{"formula": "zinc-blende BAs", "case": "S on the As site", "xc": "DFT-r2SCAN", "nearest-neighbour distance dNN of S (neighbour: B), charge 0 [Å]": 1.94, "Δr(S) from the lattice site, q = 0 [Å]": 0.18}
{"formula": "alpha-SnO", "case": "Pt at an interstitial site, at the chemical-potential limit giving the lowest formation energy, Δμ(Pt) = -1.37 eV (elemental reference)", "xc": "r2SCAN+rVV10 with HSE06 band edges", "remark": "an unsure finite-size correction; a lower state may be missing; not checked against measurements", "E_form at the VBM (q = +2) [eV]": 3.48, "E_form at the VBM (q = +1) [eV]": 3.01, "E_form at the VBM (q = 0) [eV]": 2.96, "formation energy (EF = Eg/2) [eV]": 2.96}